DFT results

Within r2SCAN+D3(BJ), Al4Ga5InSb10 (#6) (remark: doubtful: it includes the strain energy of another functional's geometry) is found to have a formation energy referenced to the Cm phases of Ga3Al2Sb5 and In3Al2Sb5 of 4.393 meV per atom.